Computed values

CaPt4Zn8 (space group I4/mmm); r²SCAN; nearest neighbours (Pt–Zn) 2.58 Å; nearest neighbours (Ca–Zn) 2.99 Å
Zn4MnSe5 (space group Cm); r²SCAN; gap slope with pressure 59.5 meV/GPa; calculated gap slope with log volume -3.72 eV; calculated least direct gap slope with log volume -3.72 eV; log moment slope with log volume 0.11; hydrostatic bulk modulus 62.5 GPa
strontium lanthanum aluminum oxide (SrLaAl3O7) (space group No. 35); GW (G₀W₀@r2SCAN); calculated least direct gap 7.37 eV; quasiparticle weight at valence top 0.79; quasiparticle weight at conduction bottom 0.85; calculated band gap with spin-orbit coupling 7.18 eV; calculated least direct gap with spin-orbit coupling 7.37 eV
Nb-Ni-Sn compound NbNi9Sn2 (space group No. 123); r²SCAN; states at the Fermi level 0.35 per eV per atom
SrCa6Mg2 (space group C2/m); r²SCAN (remark: metallic, and in good metals electrons carry most of the heat); bulk over shear modulus 2.05; longitudinal sound speed 4.28 km/s; transverse sound speed 2.33 km/s; mean sound speed 2.59 km/s; Debye temperature 227 K; minimum lattice thermal conductivity 0.43 W/(m K)
yttrium iron carbide (YFeC) (space group No. 74); r²SCAN; reflectance (450 nm) 42 %; reflectance (550 nm) 40 %; reflectance (633 nm) 43 %; reflectance (650 nm) 45 %
Cu3MnTe4 (space group P-43m); r2SCAN+rVV10; calculated band gap with spin-orbit coupling 0.00 eV
ordered LaCu2In0.5Ga1.5 (space group No. 115); r²SCAN; electrons per atom (filled shells, Ga 4p) 2.5; band centre from the Fermi level (filled shells, Ga 4p) -2.29 eV
La5Si2Bi (space group No. 140); r²SCAN; plasma frequency 1.93 eV; rms Fermi velocity 2.64 ×10⁵ m/s; resistivity times mean free path 36.5 ×10⁻¹⁶ Ω m²; lowest plasma frequency 1.86 eV; highest plasma frequency 2.07 eV; resistivity times mean free path along best axis 31.4 ×10⁻¹⁶ Ω m²
Li4HI5 (space group No. 8); r2SCAN+rVV10; energy above hull 36 meV/atom; cohesive energy 2.67 eV/atom; density 3.53 g/cm³; formation energy with spin-orbit coupling -1.042 eV/atom
La-Rh-Cu compound LaRh2Cu3 (space group No. 191); r²SCAN; states at the Fermi level 0.82 per eV per atom
yttrium(III) telluride (Y2Te3) (space group No. 2); HSE06; calculated band gap 1.4 eV
barium cadmium neptunium oxide (Ba2CdNpO6) (space group No. 14); r2SCAN+U; sizes of spin moments (with spin-orbit coupling, Np) 0.98 μB
Cu4Zn3Al2 (space group P-3m1); r²SCAN; reflectance (450 nm) 67 %; reflectance (550 nm) 64 %; reflectance (633 nm) 61 %; reflectance (650 nm) 60 %
Co-Ir-Pt compound Co2Ir3Pt2 (space group No. 65); r²SCAN; largest spin moment within a sphere 2.13 μB
La-Y-In-Ga compound LaYInGa (space group No. 99); r²SCAN; width of hyperbolic range 0.00 eV; mean interband ε2 from 800 to 2500 nm 36
thallium iridium bromide (TlIrBr6) (space group No. 12); r2SCAN+rVV10; electron mass (at 11° from c) 1.1 m_e; electron mass (along b) 1.9 m_e; electron mass (at 11° from the normal to the bc plane) 9.6 m_e
Y6AuTe3S2 (space group C2/m); r2SCAN+rVV10; interband ε2 (3 eV) 5.6; interband ε2 (5 eV) 7.4
lanthanum thorium uranium nitride (La3Th2UN6) (space group No. 12); r²SCAN; energy of formation -1.7 eV per atom
La-Pd-Ag compound La3Pd2Ag3 (space group No. 63); r²SCAN; reflectance (450 nm) 42 %; reflectance (550 nm) 50 %; reflectance (633 nm) 51 %; reflectance (650 nm) 51 %
barium gadolinium uranium oxide (Ba2GdUO6) (space group No. 12); r2SCAN+U; net moment 0.8 μB per atom
Sr2MgAl2 (space group Immm); r²SCAN; unscreened plasma energy of free electrons 3.89 eV; least unscreened plasma energy over polarisations 2.32 eV; lowest plasmon 10.17 eV; plasmonic quality −ε1/ε2 at 633 nm 0.70; sunlight absorbed by an opaque piece 37 %; daylight through a 10 nm film 42 %
Ti3BrCl7 (space group No. 1); HSE06; calculated band gap 1.5 eV
Ba-Rh-Cu compound Ba3Rh4Cu2 (space group No. 12); r²SCAN; electrons per atom (filled shells, Ba 5p) 6.0; band centre from the Fermi level (filled shells, Ba 5p) -13.61 eV; electrons per atom (filled shells, Rh 4d) 8.6; band centre from the Fermi level (filled shells, Rh 4d) -2.13 eV; electrons per atom (filled shells, Cu 3d) 9.8; band centre from the Fermi level (filled shells, Cu 3d) -2.55 eV
Hf2Mo3Al4 (space group Fmmm); r²SCAN; volume 17 Å³ per atom
strontium copper sulfide (SrCu4S3) (space group No. 63); r²SCAN; electron mass (along c) 0.18 m_e; electron mass (along b) 0.42 m_e; electron mass (along a) 0.56 m_e
hafnium bismuth arsenide (Hf2BiAs) (space group No. 160); r²SCAN; plasma frequency 1.15 eV; rms Fermi velocity 4.06 ×10⁵ m/s; resistivity times mean free path 161 ×10⁻¹⁶ Ω m²; lowest plasma frequency 0.80 eV; highest plasma frequency 1.29 eV; resistivity times mean free path along best axis 132 ×10⁻¹⁶ Ω m²
niobium ruthenium silicide (NbRu5Si4) (space group No. 123); r²SCAN; mean Bader charge (Nb) 1.03 e; mean Bader charge (Ru) -0.86 e; mean Bader charge (Si) 0.82 e
C14H4N4O2S2 (space group No. 14); r2SCAN+SOC; r2SCAN gap with the coupling 1.56 eV
scandium selenide (Sc5Se4) (space group No. 87); r²SCAN; bulk modulus 63 GPa
strontium platinum antimonide (Sr2Pt2Sb) (space group No. 71); r2SCAN+rVV10; interband ε2 (0.5 eV) 25; interband ε2 (0.75 eV) 11; interband ε2 (1 eV) 9.2; interband ε2 (1.25 eV) 13; interband ε2 (1.5 eV) 13; interband ε2 (2 eV) 16
NiFe2(PO4)2 (space group No. 4); r2SCAN+U; shear modulus 49.7 GPa; Young's modulus 128 GPa; Poisson ratio 0.29; density 4.07 g/cm³; hydrostatic bulk modulus 98.0 GPa; universal anisotropy index 0.46